According to GGA-PBE, CdTe (at 2 GPa) has an electron effective mass m* of 0.06 m₀. Experimentally, CdTe (F-43m) at ambient pressure has an electron mass of 0.11 m_e (298 K). At the GGA-PBE level, SnHfO4 [Cmmm] shows an electron effective mass m* of 0.34 m₀.